{"formula": "a 4-atom Co cluster on α-cristobalite SiO2(101) with 4.9 F per nm²", "case": "lowest form found, unreacted with the surface", "xc": "rev-vdW-DF2", "remark": "the same calculation in r2SCAN+rVV10 missed its lab check; rests on an intact structure that is metastable against reacting with the surface; a cluster changed between flat and heaped in this method; the flat form isn't level", "energy gain per atom on clustering of isolated adatoms (positive if clustering is favourable) [eV]": 2.21, "dissociation energy for loss of one atom as an isolated adatom [eV]": 3.01, "E_f/atom, referenced to the bulk metal [eV]": 2.81, "binding energy per atom relative to free atoms (positive = bound) [eV]": 2.36, "splitting energy into 2-atom + 2-atom adsorbed clusters [eV]": 3.07}
{"formula": "supported Nb_3 cluster on bare TiN(100)", "case": "most stable cluster geometry obtained, surface reaction not included", "xc": "RPBE", "remark": "the same calculation in r2SCAN+rVV10 missed its lab check", "energy gain per atom on clustering of isolated adatoms (positive if clustering is favourable) [eV]": 1.51, "dissociation energy for loss of one atom as an isolated adatom [eV]": 1.84, "E_f/atom, referenced to the bulk metal [eV]": 2.04, "binding energy per atom relative to free atoms (positive = bound) [eV]": 4.35}
{"formula": "3-atom molybdenum cluster on the (110) surface of silicon, each top Si atom capped by one H", "case": "lowest-energy isomer located, incl. any surface reaction", "xc": "r2SCAN+rVV10", "remark": "this method missed its lab check; it reacts with the surface, and a lower structure may well be missing", "energy gain per atom on clustering of isolated adatoms (positive if clustering is favourable) [eV]": 0.77, "E_f/atom, referenced to the bulk metal [eV]": 2.27, "binding energy per atom relative to free atoms (positive = bound) [eV]": 3.72}
{"formula": "a 4-atom Cu cluster on fluorinated α-Al2O3(0001), with 15.3 bridging F per nm²", "case": "lowest form found, unreacted with the surface", "xc": "rev-vdW-DF2", "remark": "the same calculation in r2SCAN+rVV10 missed its lab check", "energy gain per atom on clustering of isolated adatoms (positive if clustering is favourable) [eV]": 1.54, "dissociation energy for loss of one atom as an isolated adatom [eV]": 2.54, "E_f/atom, referenced to the bulk metal [eV]": 1.96, "binding energy per atom relative to free atoms (positive = bound) [eV]": 1.64, "splitting energy into 2-atom + 2-atom adsorbed clusters [eV]": 1.68}
{"formula": "a 3-atom Fe cluster on Ru(0001)", "case": "lowest form found, unreacted with the surface", "xc": "RPBE", "remark": "the same calculation in r2SCAN+rVV10 missed its lab check; its magnetic state differs between methods", "energy gain per atom on clustering of isolated adatoms (positive if clustering is favourable) [eV]": 0.10, "dissociation energy for loss of one atom as an isolated adatom [eV]": 0.23, "E_f/atom, referenced to the bulk metal [eV]": 0.43, "binding energy per atom relative to free atoms (positive = bound) [eV]": 3.84}